According to r2SCAN ΔSCF on r2SCAN+rVV10 geometries, a Ti atom (in Cl3Ti; bonded to 3 Cl, and to S of the surface) of the adsorbed product of the step S-H* + TiCl4 → S-TiCl3* + HCl on Ge(100)-(2×1) with one SH and one H coadsorbed on each dimer in a non-alternating arrangement along the row (adsorbed at a surface density of 0.78 × 10¹⁴ per cm²) (remark: its lab check passed, but had no case like this; its calibration, in a metal, may not carry over; the product may have lower forms; less sure, as electrons probably drifted into a level that the hole pulls down; less sure for a transition metal in a compound) has a Ti 2p3/2 binding energy (referenced to the vacuum level of the adsorbate-free surface, calibrated to one measured line) of 461.87 eV.

At the r2SCAN ΔSCF on r2SCAN+rVV10 geometries level, a surface Ti atom (bonded to 12 Ti, and to W of the adsorbate; 0.6 Å below the adsorbate-free surface's top heavy atom) beside the adsorbed product of the step WCl5 → WCl4* + Cl* on uncovered (0001) face of titanium (adsorbed at a surface density of 0.84 × 10¹⁴ per cm²) (remark: its lab check passed, but had no case like this; the product may have lower forms) shows an E_B(Ti 2p3/2) (E_F = 0, calibrated to one experimental line) of 453.03 eV, a Ti 2p3/2 binding energy shift relative to the substrate peak of -0.70 eV, an initial-state contribution to the Ti 2p3/2 core-level shift relative to the substrate peak of -0.94 eV and a final-state (screening) contribution to the Ti 2p3/2 binding energy shift from the substrate line of 0.24 eV.

At the r2SCAN ΔSCF on r2SCAN+rVV10 geometries level, a surface Ti atom (bonded to H and 5 N; 0.1 Å above the adsorbate-free surface's top heavy atom; one of 2 alike) beside the adsorbed product of the step H2 → H* + H* (H2 dissociates at a bond to H) on bare TiN(100) surface (adsorbed at a surface density of 0.86 × 10¹⁴ per cm²) (remark: its lab check passed, but had no case like this; its calibration, in a metal, may not carry over; the product may have lower forms) shows an E_B(Ti 2p3/2) (E_F = 0, calibrated to one experimental line) of 455.01 eV.

According to r2SCAN ΔSCF on r2SCAN+rVV10 geometries, a surface Ti atom (bonded to 5 O, and to Cl of the adsorbate; 0.7 Å below the adsorbate-free surface's top heavy atom; one of 2 alike) beside intact adsorbed AlCl3 on bare anatase TiO2(101) (coverage 0.86 per nm²) (remark: its lab check passed, but had no case like this; its calibration, in a metal, may not carry over; less sure for a transition metal in a compound) has a Ti 2p3/2 binding energy (referenced to the vacuum level of the adsorbate-free surface, calibrated to one measured line) of 463.35 eV.

At the RPBE ΔSCF on r2SCAN+rVV10 geometries level, a surface Ti atom (bonded to H and 8 Si; level with the adsorbate-free surface's top heavy atom) beside intact adsorbed SiH3Cl on clean C54-TiSi₂(001) slab (adsorbed at a surface density of 0.64 × 10¹⁴ per cm²) (remark: its lab check passed, but had no case like this; the thin slab distorts; the surface is metastable, as it has a lower form; its calibration, in a metal, may not carry over; at best metastable, as a reacted form is lower) shows an E_B(Ti 2p3/2) (E_F = 0, calibrated to one experimental line) of 453.93 eV.

At the PBEsol ΔSCF on r2SCAN+rVV10 geometries level, a Ti atom (in C6H18N3Ti; bonded to 3 N, and to O of the surface) of the adsorbed product of the step O-H* + Ti(NMe2)4 → O-Ti(NMe2)3* + HNMe2 on hydroxylated bixbyite Y2O3(111), with 3.1 bridging OH per nm² (coverage 0.52 per nm²) (remark: its lab check passed, but had no case like this; its calibration, in a metal, may not carry over; the product may have lower forms; less sure, as electrons probably drifted into a level that the hole pulls down; less sure for a transition metal in a compound) shows a Ti 2p3/2 binding energy (referenced to the vacuum level of the adsorbate-free surface, calibrated to one measured line) of 459.97 eV.